| Formula | Symmetry | Theory | Mass density [g cm⁻³] | Energy above the convex hull of competing phases [meV per atom] | Cohesive energy [eV per atom] | DOS at the Fermi level [per eV per atom] |
|---|---|---|---|---|---|---|
| rhombohedral NaSnS$_{2}$ (sodium tin sulfide) | R$\bar{3}$m, no. 166 | DFT (r2SCAN) | 3.89 | 91 | 3.37 | 0.58 |